When the reaction HfCp(NMe2)3 → Hf(C5H5)(NMe2)2* + NMe2* (HfCp(NMe2)3 = (cyclopentadienyl)tris(dimethylamido)hafnium) at a full inhibitor layer of ethanethiol (bound by EtSH → C2H5S* + ½ H2; 6.3 per nm²), less one molecule per cell, on bare Ru(0001) surface (surface cell area 1.57 nm²) is calculated with rev-vdW-DF2//r2SCAN+rVV10 (remark: not checked against measurements; from a constrained structure, not a true saddle), the transition-state level, with the zero of energy at the separated reactants is 4.19 eV, the reaction barrier from the adsorbed state is 4.78 eV and the transition-state destabilization by the inhibitor (positive if raised), inhibited minus uninhibited surface at their respective best sites is 5.97 eV. We ran HSE06-D3(BJ)//r2SCAN+rVV10 on the reaction O-[C5H15N2Si]* + MoCl5 → O-MoCl4* + [C5H15N2Si]Cl at a full inhibitor layer of tris(dimethylamino)(methyl)silane (bound by SiMe(NMe2)3 + H* → SiC5H15N2* + C2H7N; 1.4 per nm²), less one molecule per cell, on amorphous SiO2 with 4.1 OH per nm² (1.45 nm² cell) (remark: not checked against measurements; one patch of a glass that a learned potential made; the slab has a lower form) and found that its transition-state level, with the zero of energy at the separated reactants is 1.86 eV, its reaction barrier from the adsorbed state is 3.18 eV, its final-state energy with products adsorbed, relative to reactants at infinite separation is -0.42 eV and its overall energy change of reaction from isolated reactants to isolated products is 0.24 eV. When the reaction Mo(cht)(CO)3 → Mo(cht)(CO)2* + CO (Mo(cht)(CO)3 = tricarbonyl(cycloheptatriene)molybdenum) at a full inhibitor layer of acetylacetone (enol) (bound by Hacac + NH2* → C5H7O2* + NH3; 3.4 per nm²), less one molecule per cell, on a-Si3N4 with 4.3 NH2/nm² and 4.3 NH/nm² (surface cell area 1.16 nm²) is calculated with rev-vdW-DF2//r2SCAN+rVV10 (remark: not checked against measurements; from a constrained structure, not a true saddle; its edge-sharing tetrahedra may be unusually reactive; one patch of a glass that a learned potential made; the slab has a lower form), the transition-state level, with the zero of energy at the separated reactants is 2.46 eV, the reaction barrier from the adsorbed state is 3.16 eV and the transition-state destabilization by the inhibitor (positive if raised), inhibited minus uninhibited surface at their respective best sites is 1.73 eV. When the reaction O-H* + Hf(MeCp)2Me(OMe) → O-Hf(MeCp)2(OMe)* + CH4 (Hf(MeCp)2Me(OMe) = methoxo(methyl)bis(methylcyclopentadienyl)hafnium) at a full inhibitor layer of bis(dimethylamino)dimethylsilane (bound by SiMe2(NMe2)2 + H* → SiC4H12N* + C2H7N; 1.7 per nm²) on a-HfO2 with an OH site density of 6.7 sites/nm² (surface cell area 1.19 nm²) is calculated with HSE06-D3(BJ)//r2SCAN+rVV10 (remark: not checked against measurements; a surface atom is drawn up, over an unknown barrier; an unconfirmed saddle; one patch of a glass that a learned potential made), the transition-state level, with the zero of energy at the separated reactants is 1.46 eV, the reaction barrier from the adsorbed state is 2.30 eV and the transition-state destabilization by the inhibitor (positive if raised), inhibited minus uninhibited surface at their respective best sites is 2.12 eV. When the reaction MoO2Cl2 → MoO2Cl2* (between the inhibitors) at a full inhibitor layer of 1-hexyne (bound by BuCCH → C6H9* + ½ H2; 5.6 per nm²), less one molecule per cell, on pristine (100) surface of TiN (surface cell area 1.78 nm²) is calculated with rev-vdW-DF2//r2SCAN+rVV10 (remark: not checked against measurements; the top may be a constrained point on the way into the layer), the transition-state level, with the zero of energy at the separated reactants is -0.17 eV and the reaction barrier from the adsorbed state is 0.38 eV. When the reaction Ru(tmm)(CO)3 → Ru(CO)3* + tmm* (Ru(tmm)(CO)3 = tricarbonyl(trimethylenemethane)ruthenium) on bare W(110) surface (surface cell area 1.13 nm²) is calculated with optB88-vdW//r2SCAN+rVV10 (remark: r2SCAN+rVV10 missed its lab check on barriers; a higher saddle may lie on the way), the transition-state level, with the zero of energy at the separated reactants is -4.02 eV. When the reaction O-H* + Ru(tmm)(CO)3 → O-Ru(CO)3(tmm·H)* (Ru(tmm)(CO)3 = tricarbonyl(trimethylenemethane)ruthenium) at a full inhibitor layer of acetylacetone (enol) (bound by Hacac + OH* → C5H7O2* + H2O; 3.6 per nm²), less one molecule per cell, on amorphous Al2O3 with 7.2 OH per nm² (1.11 nm² cell) is calculated with HSE06-D3(BJ)//r2SCAN+rVV10 (remark: not checked against measurements; an unconfirmed saddle; one patch of a glass that a learned potential made; the slab has a lower form), the transition-state level, with the zero of energy at the separated reactants is 1.57 eV, the reaction barrier from the adsorbed state is 2.04 eV and the transition-state destabilization by the inhibitor (positive if raised), inhibited minus uninhibited surface at their respective best sites is 0.92 eV.